Calculated properties

crystal; space group; functional; result
Ba2Zr3F16; P-1, No. 2; PBE0; ΔEf -4.00 eV/atom
Sr2BiScO6; P2_1/c, No. 14; PBE; "density ρ 6.14 g cm⁻³; signed distance to the hull of all other phases (positive above) -48 meV per atom; cohesive energy Ec 5.28 eV/atom"
YNiPdIn; F-43m, No. 216; r²SCAN; B0 112 GPa
ScW(BO3)2; R-3, No. 148; r²SCAN; "largest atomic magnetic moment 1.50 Bohr magnetons; net magnetization 0.00 T; energy gain of the FM state over the most stable alternative spin configuration -18 meV per magnetic atom"